Calculated properties

Formula, Space group, Method, Remark, Formation energy [eV per atom]
KGaS2, "I-42d, No. 122", r2SCAN meta-GGA, -, -1.19
Hf3Sc3CoSb2, "P-62m, No. 189", rSCAN, -, -0.60
Rh7Sn3, "C2/m, No. 12", MACE-MPA-0 (machine-learned potential), -, -0.32
MgTi3Fe4, "R-3m, No. 166", r2SCAN meta-GGA, doubtful, -0.04